{"compound": "hexagonal CaAgP", "space_group": "P-62m", "system": "Si dopant on a P site (SiP), Wyckoff position 1a (0, 0, 0)", "method": "r²SCAN with HSE06 band edges", "trap level E_t − E_v (0/1-) [eV]": 0.02, "trap depth E_c − E_t (0/1-) [eV]": 0.13}